| compound | symmetry | theory | result |
|---|---|---|---|
| beta-O | R-3m | BEEF-vdW | volume per atom 19 Å^3/atom |
| Ga5InAsSb5 | P3m1 | DFT-r2SCAN | a-axis length 4.336 Å; length of lattice vector c 21.21 Å; theoretical density 5.516 g/cm3; average nearest-neighbor distance ⟨d_NN⟩ 2.620 Å; shortest Sb–X distance (X in the first shell) 2.651 Å; distance from antimony to the furthest atom in its first coordination sphere 2.838 Å |